First-principles data

We ran EAM (force field) on TiW2Mo4Al (space group R3m) (-2% uniaxial strain along [0001]) and found that its cell volume per atom is 16 Å³ per atom.
We ran r²SCAN on L12 VPt$_3$ and found that its density of electronic states g(E) within roughly 0.2 eV on either side of the Fermi level is 0.934 states/eV per atom, its average Fermi velocity is 2.953 10⁵ m/s, its DOS spin polarization near E$_F$ is 61.44 %, its shear modulus (VRH average) is 117.0 GPa, its Young's modulus E in the Hill approximation is 303.7 GPa and its elastic modulus C$_{11}$ is 367.4 GPa.
We ran PET-OMAD-S (machine-learned potential) on Zn$_2$Sb$_2$O$_7$ (space group No. 12) and found that its lowest zone-centre optic mode frequency (negative when imaginary) is 57.22 cm-1.
When ZrNb2Pt (space group Ama2) (at 3 GPa) is calculated with r²SCAN, the first-shell Zr bond distance (max.) is 3.233 angstrom and the volumetric change is -1.508 %.
We ran r²SCAN on Ge3TeSSe4 (space group P3m1) and found that its density of electronic states g(E) within roughly 0.2 eV on either side of the Fermi level is 0.264 states/eV per atom.
We ran SOGGA11 on TiCuPtAl (space group No. 216) and found that its cell volume per atom is 15 Å³ per atom.
When Hf$_2$IrRhCo$_2$Ga$_2$ (space group No. 115) is calculated with r²SCAN, the cell parameter a is 4.357 angstrom, the c is 6.183 angstrom, the ρ is 12.86 g/cm³ and the average nearest-neighbor distance is 2.669 angstrom.
We ran PBEsol on Ba$_2$AgAuIn (space group No. 44) (uniaxial strain ∥ [010]: +1.2%) and found that its cell volume per atom is 30 Å³ per atom.
We ran MVS on manganese aluminum boride MAB phase and found that its magnetization M is 0.9 μB per atom.
When TaWMo$_2$Se$_8$ (space group No. 187) ((0001) biaxial strain, ε = -1.5%) is calculated with r2SCAN+rVV10, the cell volume per atom is 21 Å³ per atom.
When rhombohedral perovskite potassium niobium oxide ((10$\bar{1}$0) plane strained biaxially by +2%, remaining dimensions unchanged) is calculated with GW (G₀W₀@LDA), the calculated minimum direct band gap is 4.895 eV.
When Ta$_3$CoBi (space group No. 11) is calculated with r²SCAN, the density of electronic states g(E) within roughly 0.2 eV on either side of the Fermi level is 0.598 states/eV per atom.
When C6H10S2 (space group P21/c) (-0.75% biaxial strain in the (001) plane) is calculated with HSE06+D3, the conduction-band effective mass is 0.80 m_0.
We ran PBEsol on Mn$_6$GaGe (space group No. 123) (remark: not the ground state) and found that its bulk modulus is 208 GPa.
When Y$_4$AsSb$_2$Se (space group No. 65) is calculated with PET-OMat-S (machine-learned potential), the E − E(P2/m ordering) is 14.79 meV per atom.
We ran r²SCAN on Ag6In2SnSb (space group P-6m2) and found that its formation energy per atom is 0.1 eV atom⁻¹.